HfZrO$_4$ (Cmmm, orthorhombic), silicon replacing hafnium (SiHf), using elemental reference phases for the atomic chemical potentials by r²SCAN with HSE06 band edges (remark: not checked against measurements) => midgap formation energy 4.50 eV, favored charge state for the Fermi level at the gap center 0.00 e
amorphous InGaZnO4 of low density (5.24 g/cm³), O atom (bonded to 3 In and 1 Zn; 3.37 Å from the defect) at an O vacancy holding one H (charge -1; as H on metal; the missing O was bonded to 2 In and 1 Zn; nearest metals In at 1.6 Å, In at 1.8 Å, Zn at 2.2 Å, Zn at 2.6 Å and In at 3.4 Å) by DFT-r2SCAN (remark: not checked against measurements; a learned potential made the glass; metals trap two of the electrons, and in HSE06 such forms are almost never as stable as charge +1; without the cell's charged background, about 0.2 eV higher per unit of positive charge; with the core hole its sign may differ) => O 1s binding energy shift without final-state effects, relative to the O average in the defect-free film -0.72 eV, O 1s binding energy shift in the initial-state approximation, relative to the same atom without the defect -0.43 eV
TaN (P-6m2, hexagonal), WC prototype, relaxed (0001)[1-100] shear at constant hydrostatic pressure P = −2 GPa, stress and strain referenced to the unsheared state at that pressure by DFT-r2SCAN => strain along the plane normal under 15.8% shear 1.1 %, strain along the plane normal under 17.5% shear 1.2 %, strain along the plane normal under 21% shear 1.5 %
MoO2(acac)2 adsorbed on Mo(110) precovered with 9.1 H per nm², 1.75 nm² cell, acac: acetylacetonate by r²SCAN+rVV10//rev-vdW-DF2 (remark: the same calculation in rev-vdW-DF2 missed its lab check on clean surfaces; an adsorbed state may be short-lived) => weakening of adsorption relative to the clean surface (positive if weaker) 0.43 eV
B$_4$C (Cm, monoclinic), cobalt interstitial defect (Co$_\text{i}$) by DFT-HSE06 (remark: a lower state may be missing; this method missed its lab check) => upper limit of the stable charge-state range 2 e, minimum stable charge state -1 e
dissociative attachment of an electron to an isolated Co(O$_2$CH) molecule yielding O$_2$CH⁻ and atomic Co by r²SCAN-D4//ωB97X-D3(BJ) (remark: not checked against measurements) => 0 K thermochemical threshold energy 0.47 eV
gas-phase reaction YCl3(PH3) → YCl3 + PH3 by ωB97M(2)//PBE0-D3(BJ) (remark: not checked against measurements) => bond dissociation enthalpy (BDE) at 298 K 83.0 kJ mol⁻¹
gas-phase dissociative ionization e⁻ + HiPr-fmd → (CH3)2CHNHCHNC(CH3)2⁺ + H + 2 e⁻, parent molecule: N,N'-diisopropylformamidine by PBE0-D3(BJ)//ωB97X-D3(BJ) => 0 K thermochemical threshold energy 8.67 eV
tetragonal SrTiO$_3$ (I4/mcm, tetragonal), strontium-site vacancy (VSr), charge -1, spin 1/2, about C1 symmetry, nucleus: Sr with 12 O at 2.55 to 3.03 Å, 3.03 Å from the atom with the most spin by DD-PBE0 on HSE06 geometries (remark: this charge is never the stable one; some of the distortion may be the host's own) => ⁸⁷Sr quadrupolar coupling constant C$_Q$ 5.13 MHz, Voronoi spin population of the atom -0.002 electrons
Hf in place of one Cu atom 1.8 Å below the Cu(100) surface by rev-vdW-DF2 => height h of Hf above the top atoms of the bare surface -1.62 Å, off-site displacement of Hf 0.13 Å, closest hafnium–copper contact distance 2.59 Å, AIM atomic charge q_Hf 1.36 e, maximum host-atom displacement 0.23 Å
Ga+Ta co-substituted Hf$_{0.5}$Zr$_{0.5}$O$_2$ with the tetragonal P42/nmc structure (cation-site fractions: 3.12% Ga, 3.12% Ta), stress-free, Hf$_{15}$Zr$_{15}$GaTaO$_{64}$ SQS supercell, one configuration by DFT-r2SCAN (remark: not checked against measurements) => calculated electronic band gap (counting any defect levels) 4.45 eV
CH$_3$NCH$_2$(ads) on Ir(111) by detailed balance with unit sticking on r²SCAN+rVV10//rev-vdW-DF2 (remark: the same calculation in rev-vdW-DF2 missed its lab check on binding energies) => log10(k$_d$/s⁻¹) for desorption at 200 °C -5.0, log10(k$_d$/s⁻¹) for desorption at 300 °C -0.9, log10(k$_d$/s⁻¹) for desorption at 400 °C 1.9
Σ3 [1-10] asymmetric tilt grain boundary joining (552) and (112) grain faces in CsCl-type RhAl by DFT-r2SCAN => nearest-neighbour Al–Al spacing (minimum) 2.41 Å, nearest-neighbour Al–Rh spacing (minimum) 2.40 Å, nearest-neighbour Rh–Rh spacing (minimum) 2.85 Å
Rh/Rh(111), single adatom at an A-type step with alternating Rh and Sb edge atoms by transition-state theory on PBEsol (remark: the same calculation in r2SCAN+rVV10 missed its lab check on barriers; the adatom is metastable, as it's lower once it enters or rearranges the surface; the added element's arrangement is assumed; only a scale, as the barrier is under 3 kT) => k$_{terrace}$ per path for hopping (T = 400 °C) 1.5e+11 s⁻¹
aqueous cleavage of the Si-O bond of Si(OH)2(O⁻)-OSiH3 (a cluster model of SiO2 in an alkali) by water, extra explicit H2O: 3, medium: pure water, mechanism: associative by DLPNO-CCSD(T)/CBS//B3LYP-D4 plus ωB97M-V/SMD solvation (remark: this method missed its lab check; the change with temperature is unreliable) => log10 of the Eyring rate constant per bond (s⁻¹) in pure water at 80 °C 4.5, log10 of the Eyring rate constant per bond (s⁻¹) in pure water at 160 °C 5.0
model native oxide of Cu: Cu$_2$O(100), bridging OH coverage 5.6 per nm², reaction O-H* + AlMe2(OiPr) → O-AlMe2* + iPrOH (AlMe2(OiPr) = isopropoxodimethylaluminium), 1.43 nm² supercell, gas pressure 10 Pa by transition-state theory on r²SCAN+rVV10 (remark: this method missed its lab check on sticking probabilities; includes a rearrangement of the surface) => common logarithm of the net per-site reaction rate in s⁻¹ at 150 °C, competition from other reactions ignored 4.4, common logarithm of the net per-site reaction rate in s⁻¹ at 250 °C, competition from other reactions ignored 4.3, common logarithm of the net per-site reaction rate in s⁻¹ at 350 °C, competition from other reactions ignored 4.3, common logarithm of the net per-site reaction rate in s⁻¹ at 450 °C, competition from other reactions ignored 4.3
FSG dielectric (SiOF) with [F] = 7 at.% (Si$_{36}$F$_8$O$_{68}$), reaction Si-F + HBr → Si-Br + HF of one molecule with one Si-F bond, scissile bond 1.58 Å, one site picked for a low-lying TS, Si reaction center bound to 1 F and 3 O, departing F bound to 1 Si by rev-vdW-DF2 on r²SCAN+rVV10 geometries (remark: barely checked against measurements; the glass is a bond-switching model; probably about 0.2 eV too low, to judge by coupled cluster on molecules) => E$_{TS}$ (vs. free gas + empty glass) 1.30 eV, reaction barrier measured from the molecule's most stable state beside the bond 1.71 eV
one Sc atom on free-standing graphene with a divacancy whose 4 rim atoms each carry one H, at its deepest site by r²SCAN+rVV10 => normal distance to the central plane of the 2D layer 0.93 Å, Bader effective charge of Sc, positive for electron loss 1.67 e, minimum Sc–C separation 2.26 Å
acetylacetone (enol) adsorbed on amorphous Si2N2O with 1.7 NH2, 3.4 OH and 3.4 NH per nm², adsorbed without dissociation, 0.85/nm² by rev-vdW-DF2//r²SCAN+rVV10 (remark: not checked against measurements; one small patch, and a learned potential made the glass; the surface is metastable, as it has a lower form) => adsorption energy, defined as E(adsorbate/surface) − E(surface) − E(free adsorbate) -0.74 eV
2H-MoS2 (P63/mmc), interstitial Ru by r²SCAN+rVV10 (remark: this charge state isn't settled) => distance between Ru and its nearest neighbor S in the 0 charge state 2.18 Å
amorphous phase of In-Ga-Zn-O with 3:2:1 cation stoichiometry, O atom (bonded to 3 In; 2.87 Å from the defect) at an O vacancy (charge 0; the missing O was bonded to 2 In and 1 Ga; nearest metals In at 1.7 Å, In at 1.8 Å, Ga at 2.4 Å, In at 3.0 Å and Ga at 3.4 Å) by DFT-r2SCAN (remark: not checked against measurements; a learned potential made the glass; with the core hole its sign may differ) => O 1s binding energy shift without final-state effects, relative to the O average in the defect-free film -0.38 eV, O 1s binding energy shift in the initial-state approximation, relative to the same atom without the defect 0.14 eV
L12 Al$_3$Zr (Pm-3m, cubic) by DFT-PBEsol => lattice parameter a 4.0716 Å; vs expt.: a = 4.08 Å (L1_2)
gaseous MoCl by PBE0-D3(BJ) => molecular dipole 4.49 D, E$_{HOMO}$ -6.09 eV, calculated E$_{LUMO}$ − E$_{HOMO}$ 3.47 eV, ZPE correction to the electronic energy 2.2 kJ mol⁻¹, S° at T = 298 K 259 J/(mol K), harmonic ν̃ of the most intense IR band 373 cm-1
gas-phase dissociative ionization e⁻ + HfCl2(NEt2) → HfCl(NEt2) + Cl⁺ + 2 e⁻ by ωB97M-V//ωB97X-D3(BJ) (remark: not checked against measurements; the spin-orbit correction may lower a closed shell slightly too much) => 0 K thermochemical threshold energy 18.13 eV